{"compound": "orthorhombic cobalt monoboride (CoB)", "space_group": "Pnma", "system": "-1% [100] uniaxial strain", "method": "LDA", "calculated Eg [eV]": 0.0, "experiment": "unstrained CoB (Pnma): band gap = 0 eV (a metal, no gap)"}
{"compound": "rhombohedral Li4Tl3GaSe8", "space_group": "R3m", "method": "PBEsol", "calculated Eg [eV]": 0.0}